Crystal & Space group & System & Theory & Remark & Result \\
\hline
gas-phase dissociative ionization e⁻ + Sn(tBu) → Sn + tBu⁺ + 2 e⁻ & - & - & r2SCAN-D4//ωB97X-D3(BJ) & not checked against measurements; an atom's spin-orbit lowering may be too small & thermochemical reaction threshold ΔE(0 K) 8.34 eV \\
BH2OH(ads) → BHOH(ads) + H(ads) on the Mo(111) surface & - & - & harmonic transition-state theory on RPBE//rev-vdW-DF2 & - & log10 of the rate constant of the forward reaction in s⁻¹ at 200 °C 12.7; log10 of the rate constant of the forward reaction in s⁻¹ at 300 °C 12.8; log10 of the rate constant of the forward reaction in s⁻¹ at 400 °C 12.9; common logarithm of the rate constant of the back reaction in s⁻¹ per site, at 300 °C and unit coverages 9.6; log10 of the reactive uptake coefficient per gas-surface collision at T = 300 °C 0.0 \\
the aqueous conversion of [Sn(C6H5N3)(OH)(H2O)2]⁺ (distorted seesaw, singlet, ligand bound by 1 ring N, protonated at ring N) to [Sn(C6H5N3)(OH)(H2O)]⁺ (trigonal pyramidal, singlet, ligand bound by 1 ring N, protonated at ring N) & - & balanced by liquid water; ligand, in any protonation state: benzotriazole & LC-ωPBE-D3(BJ)/SMD//B3LYP-D4 with no outer waters & not checked against measurements & standard Gibbs energy change (ΔG°, 25 °C) -17.1 kJ/mol \\
unsupported 6-cation-layer ZrO2 (100) slab cleaved from the antipolar Pbca phase & - & Miller indices based on a 10.1 × 5.3 × 5.1 Å unit cell, each surface carrying 1 extra O in peroxide form per 27 Å² cell & r2SCAN+rVV10 & not checked against measurements & layer-resolved ECoN averaged over both slab faces, cation layer 1 from the surface 6.0; layer-resolved ECoN averaged over both slab faces, cation layer 2 from the surface 6.1; layer-resolved ECoN averaged over both slab faces, cation layer 3 from the surface 6.8 \\
the reactant complex of the gas-phase reaction HfI4 + Si(OSiH3)3 → HfI3 + SiI(OSiH3)3 & - & doublet; second reactant: a molecular model of an E′ centre, which is a threefold Si with an unpaired electron; surface modeled: silica & ωB97X-D3(BJ) & - & entropy minus the summed entropies of the isolated reactants, all at 1 bar and 298 K -216.2 J/(mol K); bond length d_Hf–Si of the additional bond between the two reacting species 2.96 angstrom; Mayer bond order of the extra hafnium–silicon bond connecting the two reactant fragments 0.40; net Hirshfeld charge on the first reactant moiety 0.12 e; fragment spin population of reactant 1 0.47 \\
SbCl5(s) & - & molecular crystal, space group C2221 & rev-vdW-DF2 & this method missed its lab check on differences between like compounds & zero-point energy contribution to the sublimation enthalpy -1.1 kJ/mol \\
CCHCHCHCC* dissociation to CCCHCHCC* + H* on the NiAl(110) surface exposing both Al and Ni & - & - & optB88-vdW//rev-vdW-DF2 & not checked against measurements & Δ_rE for separately adsorbed species 0.25 eV \\
tetragonal C2Y & I4/mmm, No. 139 & - & HSE06 & not checked against measurements & total Fermi surface area, summed over both spins 28.5 Å⁻²; average Fermi velocity 11.7 ×10⁵ m/s; g(E_F), electronic density of states per atom at the Fermi level 0.222 states/(eV atom) \\
cubic Al3Sc & Pm-3m, No. 221 & coherent twin boundary with (111) as the twin plane, 3% out-of-plane tensile strain, with work against the resulting constant stress counted in the energy & r2SCAN & not checked against measurements & planar fault energy 96.3 mJ/m² \\
low-cristobalite SiO2(101) (single-silanol coverage: 4.9 nm⁻²) & - & band of the torsion of OH bonded to Si (one mode per cell) at the reacting site after the step Hf-O-H* + ZrCl4 → Hf-O-ZrCl3* + HCl (earlier: HfCl4 binds at O-H and loses Cl as HCl, then H2O replaces the grafted group's Cl with OH, releasing HCl (three times)), 1.6 nm² supercell & rev-vdW-DF2 & not checked against measurements; the product may have lower forms; less sure, as it couples to atoms that were held & absolute IR intensity A per cell (E-field perpendicular to the surface) 0.1 km/mol \\
Cu_6 on Si(111):CH3, one CH3 per outermost Si atom & - & lowest-energy isomer identified, without surface reaction & rev-vdW-DF2 & the same calculation in r2SCAN+rVV10 missed its lab check; an atom lies within the surface; may include a change of the surface itself; includes the cost of raising sunken adatoms to the surface & detachment energy of one atom to an isolated adatom 1.09 eV \\
near-interface Ge dangling bond backed by three Ge, GeO2 on Ge(001) & - & 1.5 Å into the Ge from interface 2, total charge 0, reaction: Ge• + H2 → Ge-H + H & r2SCAN & one path at one site in one model; the released atom ends up bonded, not free; not checked against measurements & activation energy of the forward reaction 1.31 eV \\
tetragonal RhSn2 & I4/mcm, No. 140 & r2SCAN-relaxed structure & HSE06 + Boltzmann transport with a constant relaxation time & the same calculation in r2SCAN missed its lab check on Hall coefficients for a constant mean free path & ordinary R_H at 295 K (H ∥ a, low-field limit, negative if electron-like) 3.80 ×10⁻¹⁰ m³/C; low-field ordinary Hall coefficient R_H at 295 K for B ∥ c 0.934 ×10⁻¹⁰ m³/C; direction-averaged ordinary low-field Hall coefficient R_H at 295 K (negative for electrons) 2.84 ×10⁻¹⁰ m³/C \\
substitutional O at the S site in a freestanding 2H-MoS2 monolayer under a tensile biaxial strain of 2% & - & - & rev-vdW-DF2 & not checked against measurements & neutral formation energy with elemental references O2 gas and α-sulfur -1.12 eV \\
planar-constrained hexagonal h-AlN with 8.33% of the cations replaced by Zn and 4.17% by V & - & cell and ions relaxed to zero stress, single Al42Zn4V2N48 SQS cell & PBEsol & not checked against measurements & total energy difference with respect to the wurtzite phase 180.6 meV per formula unit \\
reaction Cu(hfac)2* + O* → Cu(CF3C(O)CC(CF3)O)(hfac)* + OH* on Cu(111) & - & hfac: hexafluoroacetylacetonate & harmonic transition-state theory on RPBE//rev-vdW-DF2 & - & 200 °C forward rate constant per site at unit coverages, log10(k/s⁻¹) -0.1; 300 °C forward rate constant per site at unit coverages, log10(k/s⁻¹) 2.2; 400 °C forward rate constant per site at unit coverages, log10(k/s⁻¹) 3.8; common logarithm of the rate constant of the back reaction in s⁻¹ per site, at 300 °C and unit coverages 5.3 \\
amorphous oxide with a metal composition of In:Ga:Zn = 2:1:2 & - & Zn atom (bonded to 5 O at 1.91 to 2.35 Å), quenched, defect-free, sample ID 2 & r2SCAN & such values missed their lab check; a learned potential made the glass & ⁶⁷Zn quadrupole coupling C_Q (eQV_zz/h) 16.3 MHz; quadrupolar asymmetry 0.36 \\
amorphous WO3 with 4.1 OH per nm² (a model of tungsten's native oxide) & - & tetrakis(ethylmethylamido)hafnium adsorbed, 1.46 nm² cell & transition-state theory on HSE06-D3(BJ)//r2SCAN+rVV10 & not checked against measurements; one patch of a glass that a learned potential made & Arrhenius parameter E_a of molecular desorption at 250 °C 1.66 eV; decadic logarithm of the molecular desorption rate constant in s⁻¹ at 150 °C 2.2; decadic logarithm of the molecular desorption rate constant in s⁻¹ at 250 °C 6.0; decadic logarithm of the molecular desorption rate constant in s⁻¹ at 350 °C 8.5; decadic logarithm of the molecular desorption rate constant in s⁻¹ at 450 °C 10.4 \\
formation of 2 O* from surface-bound O2 on the (0001) facet of Ru with C2H5 already adsorbed at an areal density of 2.9 nm⁻² & - & 1.02 nm² surface supercell & harmonic transition-state theory on optB88-vdW//rev-vdW-DF2 & the same calculation in rev-vdW-DF2 missed its lab check on clean surfaces' barriers; the layer rearranges into a higher form than its reference, and a lower one may exist; the search may have missed a lower arrangement of the layer; no saddle, as the path falls straight to the products & common logarithm of the rate constant of the back reaction in s⁻¹ per site, at 300 °C and unit coverages -19.4 \\
gas-phase ion-pair formation e⁻ + GaMe2(acac) → GaMe2⁺ + acac⁻ + e⁻ & - & acac: acetylacetonato & ωB97M-V//ωB97X-D3(BJ) & not checked against measurements & thermochemical reaction threshold ΔE(0 K) 7.84 eV \\
amorphous In-Ga-Zn oxide (In:Ga:Zn = 1:1:2) & - & In atom (with a share of the trapped electrons; neighbours O at 2.18, 2.19, 2.31 and 2.32 Å; nearest metal In at 2.89 Å; 3.76 Å from the defect) at interstitial H (charge -1; as a hydroxyl; nearest metals Ga at 2.3 Å, Zn at 2.4 Å, Zn at 2.5 Å, Zn at 2.5 Å and In at 3.1 Å) & HSE06 ΔSCF on r2SCAN geometries & not checked against measurements; a learned potential made the glass; it may ionize in a larger cell; metals trap two of the electrons, and in HSE06 such forms are almost never as stable as charge +1; without the cell's charged background, about 0.2 eV higher per unit of positive charge & ΔBE(In 3d) relative to the In mean in the defect-free film -0.74 eV \\
a-Ga2O3 & - & Ga atom (bonded to 5 O; 3.14 Å from the defect) at interstitial H (charge -1; as H on metal; nearest metals Ga at 1.5 Å, Ga at 2.7 Å, Ga at 2.9 Å, Ga at 3.1 Å and Ga at 3.4 Å) & HSE06 on r2SCAN geometries & such values missed their lab check; a learned potential made the glass; usually not the lowest form at this charge & gallium-71 quadrupolar coupling C_Q -6.8 MHz \\
cleavage of the Si–O bond in the Hf silicate model cluster Si(OH)3-OHf(OH)3 by aqueous HF in the presence of H3O⁺ & - & 3 extra explicit H2O, [preassociated etchant] = 1 M, associative mechanism & LC-ωPBE-D3(BJ)/SMD//B3LYP-D4 & this method missed its lab check; the change with temperature is unreliable; the metal has fewer neighbors than in many solids, so may react far more easily than its film; the metal may hold too few waters; forms with a further bridge, which can be much lower, were left out & per-bond log10 TST rate (rate in s⁻¹) for 1 M preassociated etchant at T = 80 °C 3.6 \\
monoclinic HfO2 & - & (v_O–H_i) defect complex, charge -2, spin 1/2, on the O site with 4 Hf at a mean 2.20 Å, about C1 symmetry, nucleus: Hf with 1 H at 2.05 Å and 6 O at 2.06 to 2.28 Å, 3.22 Å from the atom with the most spin & HSE06 & hardly checked against measurements for such a metal; the orbital term is left out, and may be large; the isotropic part lacks core polarization & hafnium-177 hyperfine interaction tensor eigenvalue closest to zero 8.96 MHz; ¹⁷⁷Hf principal hyperfine coupling constant (middle by magnitude) 16.3 MHz; ¹⁷⁷Hf HFC principal value A_ii (greatest in magnitude) 23.7 MHz \\
β-N4Si3 & P63/m, No. 176 & point defect Tc_Si, lowest formation energy configuration for each q & r2SCAN & the supercell may bias an open shell's anisotropy; not checked against measurements & change in formation energy per unit tensile biaxial strain in the (001) plane for charge state +1 with the Fermi level at the valence band maximum -137 meV/%; strain derivative of the defect formation energy for uniaxial stress along [100] (tensile strain positive), charge state +1, E_F at the VBM, minimum over defect orientations -91 meV/%; maximum strain derivative of the defect formation energy over orientations, uniaxial tension along [100], charge state +1, Fermi level at the VBM 3 meV/% \\
isolated Br⁰–Br⁰ atom pair & - & lowest electronic state found, head-on collision, vs. center-of-mass energy & scalar-relativistic r2SCAN & not checked against measurements & distance of closest approach at 1000 eV 0.616 angstrom; distance of closest approach at 3000 eV 0.431 angstrom \\
Al(N(CH3)2)(CH3) adsorbed on Al-terminated γ-TiAl(110) & - & - & RPBE//rev-vdW-DF2 & the same calculation in rev-vdW-DF2 missed its lab check & formation energy relative to Al(s), CH4(g), NH3(g) and H2(g) 1.74 eV \\
AlCl3 adsorbed on hydroxylated MgO(111), with 13.1 bridging OH per nm² & - & coverage 1.09 × 10¹⁴ cm⁻², molecular state & r2SCAN+rVV10 & - & net atoms-in-molecules (Bader) charge on the adsorbate 0.07 e; vacuum energy level shift on adsorption 3.91 eV \\
amorphous oxide with a metal composition of In:Ga:Zn = 1:3:2 & - & O atom (bonded to 1 In, 1 Ga and 2 Zn; 2.01 Å from the defect) at interstitial H (charge +1; as a hydroxyl; nearest metals Zn at 2.4 Å, Zn at 2.5 Å, In at 2.6 Å, Ga at 2.6 Å and In at 2.7 Å) & HSE06 on r2SCAN geometries & such values missed their lab check; a learned potential made the glass & electric quadrupole coupling constant C_Q of the O-17 nucleus 2.71 MHz \\
adsorbate-free Rh (111) facet & - & Cl atom (bonded to 3 Rh of the surface) of adsorbed atomic Cl, coverage 1.01 × 10¹⁴ cm⁻² & r2SCAN ΔSCF on r2SCAN+rVV10 geometries & - & E_B(Cl 2p3/2) (E_F = 0, calibrated to one experimental line) 198.65 eV \\
gas-phase dissociation Ga(Me-amd)⁺ → Ga + Me-amd⁺ (rearranged) & - & Me-amd: N,N'-dimethylacetamidinato & ωB97M-V//ωB97X-D3(BJ) & not checked against measurements & dissociation energy (T = 0 K) 4.47 eV \\
clean Ge(001)-(2×1) surface & - & reaction BH3(g) → BH2* + H* (dissociative adsorption; BH2 goes to the Ge atom and H to the Sn atom) at neighbouring atoms of two dimers in one row (bare Ge and bare Sn), surface cell area 2.56 nm² & transition-state theory on HSE06-D3(BJ)//r2SCAN+rVV10 & r2SCAN+rVV10 missed its lab check on barriers; a higher saddle may lie on the way & log10(rate/s⁻¹) per free site from the gas at 1 Torr, 400 °C 4.8; log10(rate/s⁻¹) per free site from the gas at 1 Torr, 500 °C 4.5; lg(k/s⁻¹), adsorbed state → TS, at 300 °C 4.0; lg(k/s⁻¹), adsorbed state → TS, at 400 °C 5.4; lg(k/s⁻¹), adsorbed state → TS, at 500 °C 6.4 \\